Calculated properties

Task: estimate the HSE result for the Si-O pair (Si(Zr)–Oᵢ) in m-zirconium oxide (charge +1, spin 1/2, about C1 symmetry, nucleus: O with 4 Zr at 2.13 to 2.27 Å, 3.62 Å from the atom with the most spin).
Answer: principal ¹⁷O hyperfine value (smallest in size) -1.41 MHz, principal ¹⁷O hyperfine value (middle in size) -1.46 MHz, principal ¹⁷O hyperfine value (largest in size) -10.3 MHz and core-polarization part of the isotropic ¹⁷O hyperfine coupling 2.29 MHz

Task: estimate the HSE result for the Ca-Ge pair (Ca(Al)–Ge(Al)) in alpha-aluminium oxide (charge +1, spin 1/2, about C1 symmetry, nucleus: O with 4 Al at 1.87 to 2.18 Å and 1 O at 2.12 Å, with the most spin).
Answer: principal ¹⁷O hyperfine value (smallest in size) 20.9 MHz, principal ¹⁷O hyperfine value (middle in size) 21.1 MHz, principal ¹⁷O hyperfine value (largest in size) -222 MHz and core-polarization part of the isotropic ¹⁷O hyperfine coupling 68.1 MHz